Simulation summary

With r2SCAN meta-GGA, we obtain for the recoil ejection of H2O from the surface of rearranged form of bare monoclinic HfO2(001), then modified (added HCl: 11.4 per nm²) (kick along the outward normal to the group H2O as a whole, which has 1 O-Hf bond to the surface and whose O lies 2.31 Å below the highest atom, 1.06 nm² cell at 0 K) an oxygen–hafnium bond length to the surface before the kick of 2.18 angstrom, a mean d_O-H within the group before the kick of 0.98 angstrom, a sum of Bader charges over the group's atoms prior to recoil of 0.05 e, an initial Bader charge of the O recoil atom of -1.36 e and a pre-recoil average Bader net charge of the hafnium atoms bonded to it of 2.47 e.